Crystal; Symmetry; System; Method; Remark; Result
AlN; P63mc; interstitial Li at the perfect basal screw dislocation, Burgers vector 1/3⟨11-20⟩, line along ⟨11-20⟩, core structure: shuffle set, in the middle of a six-membered ring, one defect per 12.4 Å of line; r2SCAN; not checked against measurements; "charge transition level ε(+1/0) at the dislocation core, relative to the bulk VBM 3.00 eV; charge transition level ε(0/-1) at the dislocation core, relative to the bulk VBM 3.16 eV"
GaP (gallium(III) phosphide); F-43m; copper interstitial at the P-core Lomer edge dislocation, Burgers vector 1/2⟨110⟩, line along ⟨110⟩, glide plane (001), core structure: 5/7 ring, one defect per 15.4 Å of line; r2SCAN; "not checked against measurements; includes the potential of a charged line, which depends on the cell; the crystal between the cell's cores is strongly sheared"; charge transition level ε(+1/-1) at the dislocation core, relative to the bulk VBM 0.63 eV